Simulation summary

With PBEsol, we obtain for Ni3Pt2PdCo3Fe3 in Pm, No. 6 (remark: doubtful: the cell and its end members may not have kept one structure) a mixing energy relative to FeCoPtNi and FeCoPdNi in the Pm structure of -7.225 meV atom⁻¹.